Simulation summary

| formula | space group | system | theory | static relative permittivity |
|---|---|---|---|---|
| Be1 Cd1 S4 Zn2 | R3m | biaxially strained by -1.5% in the (0001) plane | r2SCAN meta-GGA | 9 |
| Mg4Te3Se | Pmm2 | - | r2SCAN meta-GGA | 7 |